Simulation summary

Eu<sub>3</sub>TiPt<sub>4</sub> [P4/mmm, No. 123]; GGA-PBEsol; magnetization M: 2.56 Bohr magnetons per atom
LaMnPtGe<sub>2</sub> [I-4m2, No. 119]; GGA-PBEsol; magnetization M: 0.00 Bohr magnetons per atom
Cr<sub>2</sub>ZrS<sub>4</sub> [C2/m, No. 12], AFM, alternating (001) planes; HSE; magnetization M: 0.00 Bohr magnetons per atom
Ti3Co5Al2 [P4/mmm]; r²SCAN; magnetization M: 0.32 Bohr magnetons per atom